Computed values

| Compound | Functional | Remark | Result |
|---|---|---|---|
| the reaction Mo(CH2CHCH2)Cp(CO)2* + H* → MoCp(CO)2* + CH3CHCH2* on Mo(321) | harmonic transition-state theory on optB88-vdW//rev-vdW-DF2 | the same calculation in rev-vdW-DF2 missed its lab check on barriers; the saddle is only one stage's, and another may be higher; a lower path, on which other bonds change too, may exist; the barrier may be far too high, as the path may not begin at the reactant's lowest pose; DFT didn't follow the whole path | 200 °C forward rate constant per site at unit coverages, log10(k/s⁻¹) -7.3; 300 °C forward rate constant per site at unit coverages, log10(k/s⁻¹) -3.6; 400 °C forward rate constant per site at unit coverages, log10(k/s⁻¹) -1.0; base-10 logarithm of the per-site reverse rate constant in s⁻¹ at 300 °C and unit coverages -7.1 |
| B2 ScRh | r²SCAN + Boltzmann transport with electron-phonon scattering | this method missed its lab check on Hall coefficients for a constant mean free path; may not be converged | low-field Hall coefficient R0 at T = 295 K 1.67 ×10⁻¹⁰ m³/C; phonon-limited μH(295 K) 46 cm2/V·s |